TiCuLi2NaSe4 (#111), (001) in-plane biaxial strain of -2% by HSE06 -> theoretical E_g 2.62 eV
B8 BaO, (0001) in-plane biaxial strain of -0.5% by LDA -> theoretical E_g 2.41 eV [experiment: unstrained BaO (Fm-3m): band gap = 4.2 eV (single crystal)]
WHf2SiO8 (#160) by r2SCAN+rVV10 (remark: doubtful: a missing or small moment may come from starting with too little spin, or none) -> theoretical E_g 0.00 eV
KAgTe (P4/nmm), +1.5% uniaxial strain along [100], other dimensions held by HSE03 -> theoretical E_g 1.39 eV
Al2GaInSe6 (#146), +2% [11-20] uniaxial strain by WC -> theoretical E_g 0.00 eV
Ti2Nb3N5 (#139) by LAK -> theoretical E_g 0.00 eV
fcc Li by PBE+D3(BJ) -> theoretical E_g 0.00 eV [experiment: Li (bcc, Im-3m): band gap = 0 eV (a metal, no gap)]
Fe2SeTe (#99), (001) in-plane biaxial strain of -2.4% by rev-vdW-DF2 -> theoretical E_g 0.00 eV
CdPbSeTe (#160), P = 2 GPa by PBEsol -> theoretical E_g 0.00 eV
InScSe3, two-dimensional structure by GLLB-SC -> theoretical E_g 1.68 eV
ScInCu2O4 (#10) by PBE0 -> theoretical E_g 3.47 eV
wurtzite AlSb (#186) by HSE06 -> theoretical E_g 1.69 eV [experiment: AlSb (F-43m): band gap = 1.58 eV (indirect)]
cubic SrRuO3 (Pm-3m) by r2SCAN+rVV10 -> theoretical E_g 0.00 eV [experiment: SrRuO3 (phase not stated): band gap = 0 eV (metallic, no gap)]
double perovskite WZnBa2O6, under uniaxial strain of +2.4% in the [110] direction, other dimensions fixed by WC -> theoretical E_g 2.88 eV
AlGaSb2 (#160) by GLLB-SC -> theoretical E_g 0.69 eV
Zr2LaKO6 (#38) by PBE -> theoretical E_g 3.27 eV